Simulation summary

- Pb₄C₃Ge [No. 8]: PBEsol formation energy 0.82 eV/atom
- ordered Hg₀.₅Zn₀.₅Se [No. 156], -2% uniaxial deformation along [0001]: Stillinger-Weber (force field) volume 25.0 Å³/atom